First-principles data

Within r²SCAN with spin–orbit coupling, valence-band holes in trigonal Cu$_2$YLiP$_2$ (P$\bar{3}$m1) (remark: The undoped crystal's own electrons and holes change the coefficient by 10 μV/K or more up to 10²⁰ per cm³ at 300 K, up to 10²¹ at 600 K and up to 10²¹ at 900 K, and the second set's often at heavier doping and lower temperature too. Those values, of which some even have their sign reversed, hang on the overlap, and on giving electrons and holes the same relaxation time. r2SCAN can close a real gap. HSE06 gives these bands no gap) is found to have a highest power factor over relaxation time (300 K) of 3.7 ×10¹⁰ W/(m K² s), a highest power factor over relaxation time (600 K) of 11 ×10¹⁰ W/(m K² s) and a highest power factor over relaxation time (900 K) of 18 ×10¹⁰ W/(m K² s).
Within HSE06 with spin–orbit coupling, mobile electrons in triclinic ordered Hf$_{0.5}$Ti$_{0.5}$O$_2$ (P$\bar{1}$) (remark: The electrons are so heavy that they may hop rather than move in bands, which the calculation assumes) is found to have a highest power factor over relaxation time (300 K) of 13 ×10¹⁰ W/(m K² s), a highest power factor over relaxation time (600 K) of 17 ×10¹⁰ W/(m K² s) and a highest power factor over relaxation time (900 K) of 18 ×10¹⁰ W/(m K² s).
Mobile electrons in orthorhombic CdAg$_2$GeS$_4$ (Pna2$_1$) was studied in r²SCAN with spin–orbit coupling, where its highest power factor over relaxation time (300 K) equals 1.6 ×10¹⁰ W/(m K² s), its highest power factor over relaxation time (600 K) equals 4.5 ×10¹⁰ W/(m K² s) and its highest power factor over relaxation time (900 K) equals 7.9 ×10¹⁰ W/(m K² s).
Within HSE06 with spin–orbit coupling, mobile electrons in monoclinic GaZnCuSe$_3$ (Cm) is found to have a highest power factor over relaxation time (with a coefficient of at least 100 microvolt per K, 600 K) of 3.8 ×10¹⁰ W/(m K² s) and a highest power factor over relaxation time (with a coefficient of at least 100 microvolt per K, 900 K) of 10 ×10¹⁰ W/(m K² s).
Within HSE06 with spin–orbit coupling, electrons in Ag5PS4Cl2 (Amm2) is found to have a highest power factor over relaxation time (300 K) of 2.1 ×10¹⁰ W/(m K² s), a highest power factor over relaxation time (600 K) of 5.8 ×10¹⁰ W/(m K² s) and a highest power factor over relaxation time (900 K) of 10 ×10¹⁰ W/(m K² s).
Electrons in LaAgMo2O8 (I-4) was studied in HSE06 with spin–orbit coupling, where its highest power factor over relaxation time (300 K) equals 9.2 ×10¹⁰ W/(m K² s), its highest power factor over relaxation time (600 K) equals 17 ×10¹⁰ W/(m K² s) and its highest power factor over relaxation time (900 K) equals 24 ×10¹⁰ W/(m K² s).
Mobile electrons in monoclinic Cd$_2$Si$_2$AsP$_3$ (C2) was studied in HSE06 with spin–orbit coupling, where its highest power factor over relaxation time (with a coefficient of at least 100 microvolt per K, 300 K) equals 2.6 ×10¹⁰ W/(m K² s), its highest power factor over relaxation time (with a coefficient of at least 100 microvolt per K, 600 K) equals 21 ×10¹⁰ W/(m K² s) and its highest power factor over relaxation time (with a coefficient of at least 100 microvolt per K, 900 K) equals 50 ×10¹⁰ W/(m K² s).
Within r²SCAN with spin–orbit coupling, mobile electrons in orthorhombic InAgTeSe (I2$_1$2$_1$2$_1$) (remark: The undoped crystal's own electrons and holes change the coefficient by 10 μV/K or more up to 10¹⁸ per cm³ at 900 K, and the second set's often at heavier doping and lower temperature too. Those values hang on the gap, and on giving electrons and holes the same relaxation time. r2SCAN usually makes a gap too narrow. HSE06 gives these bands a gap of 0.81 eV) is found to have a highest power factor over relaxation time (300 K) of 0.90 ×10¹⁰ W/(m K² s), a highest power factor over relaxation time (600 K) of 2.6 ×10¹⁰ W/(m K² s) and a highest power factor over relaxation time (900 K) of 4.9 ×10¹⁰ W/(m K² s).